{"compound": "BaSr2TeS2", "space_group": "#9", "method": "r2SCAN meta-GGA", "formation energy [eV/atom]": -2.28}